Computed values

Compound  Space group  Case  Functional  Result
Mo2SbAs3Te4  P3m1  -  r2SCAN+rVV10  calculated density 6.46 g/cm3; energy relative to competing phases 60 meV atom⁻¹; energy of cohesion 3.55 eV atom⁻¹
(001) monoclinic Cu1 O12 Pd7 surface  P2/m, #10  slab: large  RPBE  OH adsorption energy (RPBE) 1.21 eV; OOH adsorption energy (RPBE) 4.42 eV; RPBE adsorption energy difference (OH minus OOH) -3.21 eV
cubic As6 Cu1 Mg4 Rh6  Im-3m, #229  -  DFT (r2SCAN)  volume 15.8 Å³ per atom
CdInPSe  R3m  -  r2SCAN+rVV10  theoretical bandgap energy 0.96 eV
rhombohedral Ga2 O1 Ti2  R-3m, #166  -  DFT (r2SCAN)  volume 13.7 Å³ per atom
(110) orthorhombic Ge3 Te1 Zr5 surface  Cmcm, #63  -  DFT (r2SCAN)  specific surface energy 1.17 J/m2
BaLaH2OI  P4/nmm  -  r2SCAN+rVV10  K_0 34 GPa
Li3Mg2Zn2NbS8  P-4  (001) surface  DFT (r2SCAN)  specific surface energy 0.54 J/m2
BiAs3O6  R-3m  -  hybrid DFT (HSE06)  theoretical bandgap energy 4.74 eV
La2Ti2Si2O11  P21/c  -  DFT (r2SCAN)  volume 12.6 Å³ per atom
tetragonal Sc1 Ti1 W2  P4/nmm, #129  -  DFT (r2SCAN)  theoretical bandgap energy 0.00 eV
CuAlCl4  P-42c  -  DFT (r2SCAN)  self-trapping energy of the hole polaron 0.25 eV; hole polaron level depth (ε_pol − E_VBM) 0.67 eV